Calculated properties

At the GGA-PBEsol level, Pd2GeSb (Pmc21) shows an electron-phonon resistivity at 300 K of 28.9 uOhm cm.

At the GGA-PBEsol level, ordered VSi0.75Ge0.25 (#146) shows a volume of 13.2 Å³/atom.

According to GGA-PBEsol, WRh2 (#63) has a bulk modulus of 319 GPa.

At the PET-OMAD-S+D3(BJ) (machine-learned potential) level, ordered Mg0.4Cd0.6S (#166) ((10-10) biaxial strain, ε = +2%) shows a volume of 18.6 Å³/atom.